Simulation summary

Crystal, Space group, System, Functional, Ionization energy [eV]
NaAuC2, P4/mmm, "(110) facet, film thickness 7.9 Å", LDA, 5.61